First-principles data

## CaLaZn [I4mm], (100) surface, 9.0 Å film
BEEF-vdW results
remark: doubtful: it includes the strain energy of another functional's geometry
γ_surf: 0.86 J m-2

## Hf₄S [P2/c]
r2SCAN meta-GGA results
V/N: 21.0 Å3/atom

## Ag₅In₄PdSc₂ [I4mm]
MACE-MPA-0 (machine-learned potential) results
remark: doubtful: it relaxed to a cell whose proportions differ from the given one's by over 8%
highest phonon frequency at q = 0 for the cell used in the calculation: 201.5 cm⁻¹
ΔE_mix vs. P4/mmm In₂ScPd₃ and P4/mmm In₂ScAg₃: -2.333 meV/atom

## Al₂BaS₄, (100)-oriented slab, about 8 Å thick (on the ordered crystal's own axes), with Te for the outermost S
HISS results
theoretical direct gap E_g,dir: 3.732 eV

## FePdSb₄ [P2₁/c]
PBEsol+DMFT results
largest local d moment surviving at long times in the paramagnet: 0.445 μB
largest instantaneous d-shell magnetic moment: 1.734 μB
mass enhancement factor: 1.349

## InAlCl6 [C2], sheet, 3 layers
HISS results
theoretical bandgap: 6.06 eV

## Ga3AlN4 [R3m], (11-20) surface, 7.9 Å film
HSEsol+SOC results
electron affinity (EA): 3.49 eV

## BaCoO2 [P3121], (10-10) surface, 6.6 Å film
PBEsol+U+SOC results
remark: doubtful: it includes the strain energy of another functional's geometry
γ_surf: 0.79 J m-2

## IrOY₃(100) [Cmcm], 7.3 Å film
DFT (PBEsol) results
density of states N(E) averaged over approximately E_F ± 0.2 eV: 0.678 states/eV per atom

## La₂SbSe, (112̄0)-oriented slab, about 9 Å thick ({110} on the underlying cubic axes)
HSE06 hybrid DFT results
electron work function: 3.08 eV

## CoMo₃ [Pm3̄n]
PBEsol+DMFT results
largest local d moment surviving at long times in the paramagnet: 0.483 μB
largest instantaneous d-shell magnetic moment: 1.760 μB

## FeGa [R3̄m], magnesium-for-gallium substitution (MgGa) (site 1 of 3), 1 in 13
r2SCAN meta-GGA results
substitutional energy: 1.46 eV

## GeLa₄PTe₂ [P2/m], neutral lanthanum-site vacancy (VLa) (next to 1 Ge, 2 P and 3 Te), 32-atom cell
r²SCAN+SOC results
density of states N(E) averaged over approximately E_F ± 0.4 eV: 0.208 states/eV per atom

## AlAs₃In₂ [P3̄m1], neutral oxygen at an interstitial site (Oᵢ), 24-atom cell
DFT (PBEsol) results
maximum atomic displacement in the host lattice: 0.585 Å

## Cr₃Ti₂W [P4/mmm]
MACE-MPA-0 (machine-learned potential) results
Voigt–Reuss–Hill shear modulus: 56.36 GPa
E_Hill: 154.1 GPa
C11: 345.4 GPa
C12: 128.8 GPa
C13: 117.3 GPa
C33: 318.7 GPa

## Al₃CoLa₃Sn₂ [P31m]
HSE06 hybrid DFT results
remark: doubtful: the average over energy may be far from the value at the Fermi level itself, and can even change the other way
density of states N(E) averaged over approximately E_F ± 0.4 eV: 0.314 states/eV per atom

## CGeSi(100) [I4̄m2], 5.0 Å film
r2SCAN meta-GGA results
average distance from each atom to its closest neighbor: 1.975 Å
vertical distance between the film's topmost and bottommost nuclei: 4.621 Å
closest atom–atom distance: 1.848 Å

## Cl₄Np(110) [I4₁/amd], 8.7 Å film
DFT (PBEsol) results
net magnetic moment μ: 0.60 Bohr magnetons per atom

## Sr2PtI [P21/m]
DFT-LDA results
density of states N(E) averaged over approximately E_F ± 0.4 eV: 0.384 states/eV per atom

## MoO2Cl2, H substituting for O (site 2 of 2) in a sheet, 1 in 8
r2SCAN meta-GGA results
substitutional energy: 3.38 eV

## ScGaN2 [R-3m], neutral Sc vacancy, 28-atom cell
HSE06 hybrid DFT results
theoretical largest spacing between adjacent energy levels near the Fermi level: 2.004 eV
theoretical energy gap between occupied and unoccupied states: 0.000 eV
total magnetization of the cell: 3 μB
largest single-site spin moment (m_max): 0.313 μB

## InRh₂Y₃(110) [P4/mmm], 7.2 Å film
r2SCAN meta-GGA results
electron work function: 3.51 eV

## Ga5As3Se3 [Pmm2], Ge substituting for As (site 1 of 2), 1 in 12
DD-RSH-CAM results
theoretical energy gap between occupied and unoccupied states: 0.000 eV

## rock-salt CrN(001), 18.2 Å film
PBEsol+SOC results
remark: not the ground state
density of states N(E) averaged over approximately E_F ± 0.2 eV: 1.153 states/eV per atom
largest single-site spin moment (m_max): 2.619 μB
magnitude of the largest atomic orbital magnetic moment: 0.039 μB

## Sr2Au2Al [C2/m], neutral Al vacancy, 30-atom cell
mBEEF results
density of states N(E) averaged over approximately E_F ± 0.4 eV: 0.599 states/eV per atom

## AgCd₂GaO₄(100) [I4̄2m], 5.1 Å film
DFT (PBEsol) results
γ_surf: 1.15 J m-2

## V2MoAu [P4/mmm], Zn substituting for Au, 1 in 8
WC results
remark: doubtful: it includes the strain energy of another functional's geometry
substitutional energy: 0.07 eV

## P₂ScZr [R3̄m], neutral nitrogen at an interstitial site (Nᵢ), 52-atom cell
DFT (PBEsol) results
density of states N(E) averaged over approximately E_F ± 0.4 eV: 0.325 states/eV per atom

## MnO₄W [Cmcm], neutral manganese self-interstitial (Mnᵢ), 36-atom cell, from the pure elements
HSE06 hybrid DFT results
remark: not the ground state; doubtful: two programs disagree under PBEsol
E_form: 2.31 eV

## Al₈Rh₃Ru [Immm]
DFT (PBEsol) results
remark: doubtful: it relaxed to a cell whose proportions differ from the given one's by over 8%
ΔE_f: -0.74 eV per atom

## CaGeMg [Pnma]
DFT-LDA results
remark: doubtful: it includes the strain energy of another functional's geometry
ΔE_f: -0.67 eV per atom

## AlGaPSb [P4̄m2], silicon-for-phosphorus substitution (SiP) (next to 4 Al), 1 in 8
LAK results
remark: doubtful: it includes the strain energy of another functional's geometry
substitutional energy: 1.99 eV